MACE-MPA-0 (machine-learned potential) run on ordered LiTlS₀.₅Te₁.₅ [C2, monoclinic], (001) biaxial strain, ε = -0.5% finished: volume = 31.5 Å^3/atom
rev-vdW-DF2 run on Sr2Zn4AlInSi2 [C2] (remark: doubtful: it includes the strain energy of another functional's geometry) finished: enthalpy of formation = -0.31 eV atom⁻¹
GGA-PBEsol run on Al2Te5 [I4/m] finished: enthalpy of formation = -0.29 eV atom⁻¹
GFN1-xTB (tight binding) run on SnGe3Si6 [I-4m2], -3% uniaxial strain along [110] finished: minimum optical phonon frequency ω_min at the Γ point (imaginary modes negative) = 38.38 cm⁻¹
N12-SX run on Na₃HF₂ [Immm, orthorhombic], uniaxially strained by -1.6% along [001] finished: calculated energy band gap = 6.12 eV
r²SCAN run on RbCsGeF₄Br₂ [I-4m2, tetragonal] finished: volume = 27.0 Å^3/atom
GGA-PBEsol run on SrPd2Zn [R-3m] finished: C13 = 25.66 GPa, C33 = 84.52 GPa, C44 = 16.20 GPa, intraband plasma frequency ωp (isotropic average) = 5.062 eV, free-carrier plasma energy in the ab plane = 5.569 eV, c-axis unscreened plasma energy = 3.853 eV
HSE03 run on CaHOAt [C2/m] finished: mh* (harmonic average over directions) = 0.674 m0, Hill-averaged shear modulus GH = 8.17 GPa, Young's modulus E in the Hill approximation = 21.66 GPa, νH = 0.326, longitudinal sound speed in the polycrystalline material = 2.555 km s⁻¹, isotropic aggregate VS = 1.298 km s⁻¹
DD-RSH-CAM run on ZnTe (zinc telluride), (001) plane strained biaxially by -1.5%, remaining dimensions unchanged finished: calculated energy band gap = 2.76 eV; vs lab value: unstrained ZnTe (F-43m): band gap = 2.2 eV (approximate)
HSE06+D3(BJ) run on ordered WSe₀.₅S₀.₅Te [P1, triclinic] finished: bulk elastic modulus = 63 GPa
BEEF-vdW run on ordered Ba₀.₅Ca₀.₅ZnGe [P-3m1, trigonal], in the BaCaZn₂Sn₂ lattice finished: DOS within ~0.2 eV of EF = 0.167 states/eV per atom
HSE run on YV2Ga2 [I4/mmm] finished: DOS within ~0.2 eV of EF = 0.738 states/eV per atom
B3LYP run on AlN (aluminum nitride), shear strain of +2.25% between the [0001] and [11-20] directions finished: calculated energy band gap = 6.19 eV; vs lab value: unstrained AlN (wurtzite, P63mc): band gap = 6.28 eV (300 K)
r²SCAN run on B₅P₄Sb [Imm2, orthorhombic] finished: enthalpy of formation = -0.25 eV atom⁻¹
MACE-MPA-0 (machine-learned potential) run on ordered Ba₀.₅Sr₀.₅Cd₂ZnAg [Amm2, orthorhombic] finished: volume = 25.7 Å^3/atom
HSEsol+SOC run on PdRh [P3m1, trigonal] finished: calculated energy band gap = 0.00 eV